DFT results

| Crystal | Symmetry | Case | Method | Remark | Formation energy with the Fermi level at midgap [eV] |
|---|---|---|---|---|---|
| hexagonal AlBeLa<sub>3</sub>S<sub>7</sub> | P6<sub>3</sub>, No. 173 | Pr on the La site, in the growth limit that most favours this defect | r2SCAN with HSE06 band edges | - | 0.06 |
| tetragonal Mg<sub>2</sub>B<sub>24</sub>C | P-4n2, No. 118 | Si on the C site, in the growth limit that most favours this defect | r2SCAN with HSE06 band edges | - | 1.37 |
| hexagonal GaSr<sub>3</sub>N<sub>3</sub> | P6<sub>3</sub>/m, No. 176 | La on the Sr site, in the growth limit that most favours this defect | r2SCAN with HSE06 band edges | - | -0.69 |
| Ca2Sb2O7 | Imma | interstitial H, in the growth that favours it most | r2SCAN with HSE06 band edges | further charges may be stable | -0.12 |